Computed values

[r2SCAN+rVV10] RhSbTeO6 in No. 4: cell volume per atom = 12.1 Å³ per atom
[DFT (r2SCAN)] GaAlS3 in Cc: cell volume per atom = 21.9 Å³ per atom
[DFT (r2SCAN)] Hf2Mn3Ge in R-3m: cell volume per atom = 15.8 Å³ per atom
[DFT (r2SCAN)] CuAuGe in No. 216: cell volume per atom = 17.8 Å³ per atom
[DFT (r2SCAN)] Ba2LaAg2 in Pmma: cell volume per atom = 36.7 Å³ per atom
[DFT (r2SCAN)] BaHfWO6 in No. 19: cell volume per atom = 14.3 Å³ per atom
[DFT (r2SCAN)] Sc4C3 in R-3m: cell volume per atom = 14.5 Å³ per atom
[DFT (r2SCAN)] Ag2CrCO2F6 in No. 2: cell volume per atom = 15.1 Å³ per atom